At the PBEsol on HSE06 geometries level, fluorine in an interstitial position adjacent to substitutional zinc (F_i–Zn_Si) in Si (charge +1, spin 1, about Cs symmetry, nucleus: Si with 4 Si at 2.36 to 2.37 Å, 3.69 Å from the atom with the most spin, mean of 6 alike) (remark: the ground state is unsure; not fully relaxed; sensitive to the k-mesh) shows a Voronoi atomic spin population ρ of 0.024 electrons.